{"formula": "rhombohedral B₂GaLuO₆", "sg": "R3̄", "xc": "HSE06 with spin-orbit coupling where it matters, over all directions", "conduction-band effective mass [m_0]": 0.60}
{"formula": "NiIrP", "sg": "F-43m", "xc": "r2SCAN meta-GGA", "E_form [eV atom⁻¹]": -0.5}
{"formula": "Mg3Nb2O8", "sg": "C2/c", "xc": "r2SCAN meta-GGA", "shear modulus μ [GPa]": 78, "Young's modulus (Y) [GPa]": 196}
{"formula": "trigonal Ni₁₅Si₂₄Zn", "sg": "P3m1", "xc": "r2SCAN meta-GGA", "crystal density [g/cm3]": 5.18, "energy above the lowest-energy combination of other phases [meV per atom]": 48, "cohesive energy per atom [eV atom⁻¹]": 4.92, "electronic density of states at the Fermi level N(EF) [per eV per atom]": 0.24}
{"formula": "tetragonal CuF₄Sr(001) surface", "sg": "I4/mcm", "xc": "r²SCAN+U+rVV10", "valence band maximum below the vacuum level [eV]": 7.9}
{"formula": "cubic Al₂Y(311) surface", "sg": "Fd3̄m", "xc": "BEEF-vdW, on RPBE's structures", "BEEF-vdW oxygen adsorption energy E_ads [eV]": -2.75}
{"formula": "rhombohedral Fe₈Hf₃Mn(0001) surface", "sg": "R3m", "xc": "r2SCAN meta-GGA", "surface formation energy [J/m²]": 2.4}
{"formula": "tetragonal Ba₂S₄Ta(001) surface", "sg": "I4/mmm", "xc": "r²SCAN+rVV10", "WF [eV]": 2.8}
{"formula": "weberite-type Ag₂F₇GaMg(100) surface", "xc": "r2SCAN meta-GGA", "surface formation energy [J/m²]": 0.8}
{"formula": "monoclinic O₇Si₂SrZr", "sg": "P2₁/c", "xc": "HSE06 hybrid DFT", "computed energy gap [eV]": 6.8}
{"formula": "MgCdSe2", "sg": "I-42d", "xc": "r²SCAN+rVV10", "shear modulus μ [GPa]": 16, "Young's modulus (Y) [GPa]": 43}
{"formula": "hexagonal Ba₃H₅I", "sg": "P6̄m2", "xc": "r²SCAN+rVV10", "cell volume per atom [Å³/atom]": 21}
{"formula": "rhombohedral IrO₆Y₃(213̄1) surface", "sg": "R3̄", "xc": "r2SCAN meta-GGA", "surface formation energy [J/m²]": 1.3}
{"formula": "Tl2Cu2SnS4", "sg": "Ibam", "xc": "r²SCAN+rVV10", "crystal density [g/cm3]": 6.46, "energy above the lowest-energy combination of other phases [meV per atom]": 31, "cohesive energy per atom [eV atom⁻¹]": 3.61}
{"formula": "Sm2Si2O7", "sg": "P21/c", "xc": "r2SCAN meta-GGA", "B0 [GPa]": 115}
{"formula": "Ba4TiIrO8", "sg": "Cmmm", "xc": "HSE06 hybrid DFT", "computed minimum direct energy gap [eV]": 1.40}